DFT results

According to r²SCAN+rVV10, a theta-Al2O3 (001) slab model (space group C2/m, 6 cation layers, no substrate) (orientation referred to a 11.8 Å × 2.9 Å × 5.6 Å cell, 2×1 periodic cell, after adsorption of 2 H2O per 34 Å² on each face) (remark: this method missed its lab check) has a surface energy γ (mean of both faces, relative to the crystal and free H2O at 0 K) of -0.17 J/m² and a reaction energy per H2O taken up by the bare film (negative if exothermic) of -3.087 eV.
According to ωB97M-V//ωB97X-D3(BJ), gaseous IrI⁺ (quartet, cation of: iridium monoiodide) (remark: the doublet is spin-contaminated, so the true gap may differ much; the ion may have a lower form) has an electronic energy difference E(doublet) − E(quartet) of 0.42 eV.
According to r²SCAN, V_O in Ru(0001)/a-HfO2/Ru(0001) (site in the amorphous HfO2 film with 4 Hf bonds, 7.3 Å from the electrode's outermost plane at interface 2, 10.5×10¹³ cm⁻²) (remark: one site in one model; includes another atom's leaving its site) has a defect charge state in electronic equilibrium with the electrode of 2 e, a Bader electron transfer from the defect to the electrode of 0.76 and a minimum Hf-Hf distance across the vacant site of 3.66 Å.
According to rev-vdW-DF2, MoBr3 on Si-terminated tetragonal MoSi2(112) has a nearest-neighbour Mo_ads–Si_surf distance of 2.46 Å, a shortest Mo(adsorbate)–Mo(surface) bond length of 3.18 Å, a nearest-neighbour Br_ads–Si_surf distance of 2.36 Å and a maximum Mo–Br bond distance in the adsorbate of 2.82 Å.
At the ωB97M-V//ωB97X-D3(BJ) level, gaseous GeH(CF3) (name: hydrido(trifluoromethyl)germanium) shows a ground-state spin multiplicity (2S + 1) of 1.
According to PBEsol + Boltzmann transport with a constant mean free path, Zr5SiSb3 [P63/mcm] (cell and coordinates from the r²SCAN meta-GGA) (remark: the same calculation in r2SCAN missed its lab check) has a Hall carrier density at 295 K from the absolute value of the average Hall coefficient of 0.464 ×10²² cm⁻³ and a Hall mobility at 295 K normalized to a 1 nm mean free path of 4.55 cm2/V·s.
At the rev-vdW-DF2 level, solid Hf2(NMe2)8 (molecular crystal, space group C2/c, 2 formula units per primitive cell) shows a dens. of 1.900 g/cm³, a length of the crystallographic unique axis of 8.397 Å and a lowest optic mode frequency at the Brillouin-zone centre of 19 cm^-1.
According to PBEsol ΔSCF on r²SCAN+rVV10 geometries, a surface O atom (bonded to H, and to B of the adsorbate; donating an H bond to O; 0.7 Å above the adsorbate-free surface's top heavy atom) beside reacted BCl3 (split into BCl2HO (with OH from the slab, with no bond to the surface) and Cl (on Si)) on Si(100)-2×1 surface saturated with H–Si–Si–OH dimers, all oriented the same way within a row (adsorbed at a surface density of 0.85 × 10¹⁴ per cm²) (remark: its lab check passed, but had no case like this; other products may be lower) has a binding energy Eb of the oxygen 1s level with respect to the vacuum level of the surface without adsorbates (calibrated to one measured line) of 537.01 eV.
At the harmonic transition-state theory on r²SCAN+rVV10//rev-vdW-DF2 level, the reaction iPr-dad* → CH3CH(CH3)NCHCH* + CH3CH(CH3)N* on Si-terminated NiSi2(111) (iPr-dad: 1,4-diisopropyl-1,4-diazabutadiene) (remark: the same calculation in rev-vdW-DF2 missed its lab check on barriers) shows a log10 of the forward rate coefficient in s⁻¹ at 200 °C of -3.3, a log10 of the forward rate coefficient in s⁻¹ at 300 °C of -0.5, a log10 of the forward rate coefficient in s⁻¹ at 400 °C of 1.4, a log10(k_rev/s⁻¹) at 300 °C, per site at unit coverages of 3.7 and a log10 of the reactive sticking coefficient at 300 °C of 0.0.
At the PBEsol + Landauer transport level, Co substituting for Si at the Σ3 (112)[1-10] symmetric tilt grain boundary in fluorite CoSi2 (number of solute atoms per unit GB area = 0.96 nm⁻²) (remark: the same calculation in r2SCAN missed its lab check on pure metals' clean boundaries; what a magnetic solute adds depends strongly on the functional; the functionals differ on the solute's moment; may not be converged) shows an impurity-induced excess boundary resistance (resistance × area) of 0.040 fΩ m², a resistance-area product of 1.64 fΩ m², a R̄ of 57.3 % and an area-normalised Landauer conductance, G/A of 0.3490 ×10¹⁵ S/m².
According to HSE06-D3(BJ)//r²SCAN+rVV10, the etch step (*N)2SiF2 + HF(g) → (*N)SiF3 + *NH (HF breaking the Si-N back bond; once the site has reacted with 1 HF; the site also has a dative bond to *NH) on amorphous Si3N4 with NH2 and NH surface densities of 4.3 and 4.3 nm⁻² (at the Si that starts bonded to F at 1.64, F at 1.68, N at 1.86, N at 1.96 and N at 1.97 Å, whose 1.86 Å bond breaks, 1.16 nm² cell) (remark: not checked against measurements; its edge-sharing tetrahedra may be unusually reactive; one patch of a glass that a learned potential made; one site of one small amorphous model; the surface is metastable, as it has a lower form) has a reaction energy from separated reactants to product of -0.94 eV.
At the rev-vdW-DF2 level, NO/Ni(111) (slab cell with a surface area of 0.85 nm²) shows a work function for an areal density of 1.2 adsorbates per nm² of 5.55 eV, a Δq_Bader per adsorbate (mean, negative for electron gain) at 1.2 nm⁻² of -0.53 e, a work function for an areal density of 4.7 adsorbates per nm² of 6.05 eV, a Δq_Bader per adsorbate (mean, negative for electron gain) at 4.7 nm⁻² of -0.50 e, a work function for an areal density of 7.1 adsorbates per nm² of 6.24 eV and a Δq_Bader per adsorbate (mean, negative for electron gain) at 7.1 nm⁻² of -0.48 e.